Calculated properties

Within r2SCAN+rVV10, a wurtzite Al0.67Sc0.33N(0001) film sandwiched between two Mo(110) electrodes under short-circuit boundary conditions (8 cation planes thick, ordered alloy with zigzag chains of the rarer cation, bcc Mo strained to fit the film, abrupt single-domain model, with W in place of the metal of the electrode's first plane at its top interface, polarized away from the top interface, planes counted from the interface that the polarization points away from) (remark: not checked against measurements) is found to have an out-of-plane polar cation–anion displacement δ_z in cation plane 7 of 0.52 angstrom and an out-of-plane polar cation–anion displacement δ_z in cation plane 8 of 0.55 angstrom.

The etch step (*O)SiF3 + HCl(g) → *OH + SiClF3(g) (HCl breaking the last Si-O back bond; once the site has reacted with 2 HF) on low quartz SiO2(10-10) with 7.6 vicinal silanols per square nanometre (1.31 nm² surface cell) was studied in HSE06-D3(BJ)//r2SCAN+rVV10 with a CCSD(T) cluster correction (remark: r2SCAN+rVV10 missed its lab check on barriers; a higher saddle may lie on the way), where its activation barrier relative to the adsorbed reactants equals 1.57 eV, its relative TS energy (separated reactants = 0) equals 1.19 eV and its reverse barrier from the adsorbed products equals 1.09 eV.

the gas-phase dissociation Al(OH)(Me-amd)2 → Al(Me-amd)2 + OH (Me-amd: N,N'-dimethylacetamidinato) was studied in r2SCAN-D4//ωB97X-D3(BJ) (remark: not checked against measurements), where its bond dissociation energy D_0 equals 5.43 eV.

Within RPBE on r2SCAN+rVV10 geometries, (001)-oriented polar orthorhombic ZrO2 (space group Pca2_1) between short-circuited (110)-oriented tungsten electrodes (8 cation planes thick, bcc W strained to fit the film, abrupt single-domain model, polarization counted from cubic fluorite, with 1/2 O added for each outermost cation at its top interface, at the top electrode) (remark: the same calculation in r2SCAN+rVV10 missed its lab check; includes any change in the interface's bonding) is found to have a change in electron Schottky barrier height on polarization reversal (P away from minus toward the electrode) of 0.21 eV.

A surface Si atom (bonded to 3 Si, and to Cl of the adsorbate; 1.3 Å below the adsorbate-free surface's top heavy atom) beside reacted AlMe2Cl (split into CH3AlCl (on Si) and CH3 (on Si)) on unpassivated Si(111) surface in the 2×2 adatom–rest-atom structure (θ = 0.65 nm⁻²) was studied in r2SCAN ΔSCF on r2SCAN+rVV10 geometries (remark: its lab check passed, but had no case like this; the real surface's full reconstruction is left out; other products may be lower), where its E_B(Si 2p3/2) (adsorbate-free surface E_vac = 0, calibrated to one experimental line) equals 105.13 eV, its ΔBE(Si 2p3/2) vs. the substrate peak equals 1.05 eV, its Si 2p3/2 CLS in the initial-state approximation, relative to the substrate peak equals 0.93 eV and its core-hole screening contribution to the Si 2p3/2 BE shift relative to the substrate signal equals 0.12 eV.

Within DFT (r2SCAN), P at the Al position (P_Al) in normal spinel Al2MgO4 is found to have a distance between P and its nearest neighbor O in the 0 charge state of 1.71 angstrom and a displacement of P from the lattice site in charge state 0 of 0.19 angstrom.

The band of the torsion of OH bonded to Ga (the highest in wavenumber of 3 such; one mode per cell) at the reacting site after the step O-H* + MoO2Cl2 → O-MoO2Cl* + HCl on saturated GaAs(110) with one Ga–OH bond per topmost Ga and one As–H bond per topmost As (cell area 1.4 nm²) was studied in DFT (PBEsol) (remark: not checked against measurements; the product may have lower forms), where its I_IR per cell (E ⊥ surface) equals 1.2 km/mol.

Pd hopping between interstitial positions in C2SiTi3 (P6_3/mmc) was studied in DFT (r2SCAN), where its QTAIM (Bader) net atomic charge of Pd at the saddle point equals -1.41 e, its transition-state palladium magnetic moment equals 0 Bohr magnetons, its relaxation volume at the saddle point equals 13.9 Å3, its closest Pd-Si contact in the saddle-point configuration equals 2.24 angstrom and its closest Pd-Ti contact in the saddle-point configuration equals 2.47 angstrom.

Within hybrid DFT (HSE06), Pd at the Sc position (Pd_Sc) in Al7N8Sc (Cm) (ordered phase of the alloy) is found to have a distance between Pd and its nearest neighbor N in the -1 charge state of 2.11 angstrom, a displacement of Pd from the lattice site in charge state -1 of 0.08 angstrom, a distance between Pd and its nearest neighbor N in the -2 charge state of 2.14 angstrom, a displacement of Pd from the lattice site in charge state -2 of 0.39 angstrom, a distance between Pd and its nearest neighbor N in the -3 charge state of 2.16 angstrom and a displacement of Pd from the lattice site in charge state -3 of 0.50 angstrom.

the reaction Ru(C6H6)(chd)* + O* → Ru(cyclo[CH2CHCHCHCHCH])(C6H6)* + OH* on Ru(10-11) (chd: 1,3-cyclohexadiene) was studied in harmonic transition-state theory on optB88-vdW//rev-vdW-DF2 (remark: the same calculation in rev-vdW-DF2 missed its lab check on barriers; an adsorbate's ring lies on the surface, and has nearly left its metal), where its log10 of the reverse reaction rate per site in s⁻¹ at unit coverages and 300 °C equals -29.2.

SiH2(NEt2)2 adsorbed on bare β-Ga2O3(010) (molecular adsorption, coverage 0.49 nm⁻²) was studied in r2SCAN+rVV10 (remark: partly dissociated, with a bond stretched by over 18%; the surface is metastable, as it has a lower form; at best metastable, as a reacted form is lower in r2SCAN+rVV10), where its adsorption-induced deformation energy of the surface equals 1.64 eV, its E(adsorbate in adsorbed geometry) − E(relaxed free adsorbate) equals 3.25 eV, its interaction term of the adsorption energy, with adsorbate and surface in their deformed geometries equals -7.96 eV and its nonlocal dispersion contribution to the adsorption energy equals -0.85 eV.

Within PBEsol on r2SCAN geometries, Co diffusion by exchange with a vacancy in NbSi2 (P6_222) (on the Si sublattice, in a pair with one Si vacancy) (remark: not checked against measurements; activation energies built on it missed their lab check) is found to have an E_m along [001] of 0.81 eV, an upper bound on the migration barrier for three-dimensional diffusion of 1.10 eV and a maximum saddle-point energy of the dopant-moving jumps, with the lowest dopant–vacancy pair as zero of 0.81 eV.